Computed values

Si6Sn5Ge (P31m, No. 157) was studied in GFN1-xTB (tight binding), where its bulk modulus equals 72 GPa. The (110) surface of zinc-blende HgSe (F-43m) (11.1 Å film) was studied in HSE06+D3(BJ), where its computed band-gap energy equals 0.95 eV. In the lab, bulk HgSe (F-43m) shows a band gap of 0.0 eV (zero-gap material). Within SCAN, ordered Cs0.5K0.5Sn2Cl5 (I422, No. 97) (remark: doubtful: it includes the strain energy of another functional's geometry) is found to have an enthalpy of mixing ΔH_mix from the I4/mcm end members KSn2Cl5 and CsSn2Cl5 of 2.448 meV/atom. Within DFT-PBE, ordered Hf0.5Ti0.5SiC2 (P3m1, No. 156) (remark: doubtful: the cell is unstable against strain in DFT) is found to have a C11 of 300.1 GPa, a C12 of 105.7 GPa, a C13 of 92.32 GPa, a C33 of 352.9 GPa and a C44 of -32.09 GPa.